Ti$_8$CN$_3$ (Cmmm, No. 65), (1 0 0) facet, 7.0 Å film; LDA (remark: doubtful: it includes the strain energy of another functional's geometry); surface formation energy: 2.94 J m⁻²